Computed values

When LiFeP2O7 in P21/m is calculated with r2SCAN+U, the total magnetic moment per atom is 0.00 μ_B/atom.
We ran r2SCAN on Nb7Ge3 in P21/m and found that its crystallographic density Dx is 8.37 g cm⁻³, its energy above the convex hull of competing phases is 5 meV per atom, its cohesive energy (E_coh) is 6.12 eV/atom and its total DOS at the Fermi energy is 0.46 per eV per atom.